First-principles data

scalar-relativistic r2SCAN gives the Ar–Co pair (neutral atoms, isolated) (lowest-lying state found, measured from the free-atom dissociation limit) (remark: not checked against measurements; r2SCAN's free Co atom has a configuration that isn't the lowest in CCSD(T)) an interatomic potential energy U(r) at r = 1.4 Å of 11.47 eV, an interatomic potential energy U(r) at r = 1.5 Å of 7.322 eV, an interatomic potential energy U(r) at r = 1.6 Å of 4.710 eV, an interatomic potential energy U(r) at r = 1.8 Å of 2.044 eV, an interatomic potential energy U(r) at r = 2 Å of 0.829 eV and an interatomic potential energy U(r) at r = 2.2 Å of 0.323 eV.

r2SCAN with half a core hole predicts that an O atom (neighbours Ga at 1.87 Å (which has 5 O), Zn at 1.97 Å (4 O), In at 2.23 Å (5 O), In at 2.31 Å (6 O); 2.96 Å from the defect) at an O vacancy (charge 0; the missing O was bonded to 2 In and 2 Zn; nearest metals Zn at 1.6 Å, Zn at 1.7 Å, In at 1.9 Å, In at 2.6 Å and Ga at 3.4 Å) in a-In–Ga–Zn–O with cation ratio In:Ga:Zn = 2:1:2 (broadening width 1 eV, energies corrected to reproduce the experimental peak in ZnO) (remark: such values missed their lab check; a learned potential made the glass) has a X-ray absorption onset E$_{onset}$ at the O K edge (0.25 Mb criterion) of 531.98 eV, an O K-edge XAS intensity-weighted average energy (IWAE, 528–548 eV) of 538.79 eV, a photon energy of the 1st of 3 absorption maxima at the oxygen K edge of 535.2 eV, an O K-edge photoabsorption peak location (no. 2 of 3) of 538.1 eV and an energy of the 3rd of 3 peaks in the O K-edge XAS spectrum of 547.0 eV.